First-principles data

crystal	symmetry	system	method	remark	relative energy vs. Cm ordering [meV/atom]
ordered Al₀.₂₅Ga₀.₇₅Te₀.₂₅Se₀.₂₅S₀.₅	P1	P1 order with 0% unlike pairs	HSE06+D3	-	26.09
Cs₂CdSnTeSe₃	P2₁	-	HSE06	-	-2.104
Ba₂Sr₂SnS₅	P1	P1 order with 50% unlike pairs	vdW-DF2	doubtful: it includes the strain energy of another functional's geometry	-6.973
Ge₂Bi₂Te₅	P1	P1 order with 61% unlike pairs	LDA	doubtful: it includes the strain energy of another functional's geometry	-2.502
AgAlSeSO8	C2/m	C2/m order with 0% unlike pairs	MACE-MPA-0+D3(BJ) (machine-learned potential)	doubtful: it relaxed to a cell whose proportions differ from the given one's by over 8%	3.145
Ag₂CdGeS₃Te	Pc	-	vdW-DF2	doubtful: it includes the strain energy of another functional's geometry	-4.693
K₂SrZn₂Se₃S	P1	P1 order with 44% unlike pairs	PBEsol+D3	doubtful: it includes the strain energy of another functional's geometry	-10.79
BeZnSe2	Cc	-	MACE-MPA-0 (machine-learned potential)	-	0.201
Cu2ZnGeS3Te	P1	P1 order with 42% unlike pairs	r²SCAN	-	6.880
ordered Zr₀.₅Ti₁.₅B	P1	P1 order with 41% unlike pairs	HSE06	doubtful: it includes the strain energy of another functional's geometry	0.341
Ni₂Pd₂Au₃In₂	P1̄	P-1 order with 43% unlike pairs	MACE-MPA-0 (machine-learned potential)	-	-13.46
Pd₂Au₅AgHg	P1̄	P-1 order with 0% unlike pairs	PET-MAD-S 1.6 (machine-learned potential)	-	-1.309
Cu₂CdSnSe₃Te	Aem2	-	r²SCAN	-	0.979
BiSbS4	P1	P1 order with 50% unlike pairs	PET-OMAD-S+D3(BJ) (machine-learned potential)	-	1.123
MgAgInSe₂S	P1	P1 order with 50% unlike pairs	HSE12s	doubtful: it includes the strain energy of another functional's geometry	-12.20
Y₄N₂STeSe	P1̄	P-1 order with 60% unlike pairs	LDA	doubtful: it includes the strain energy of another functional's geometry	6.039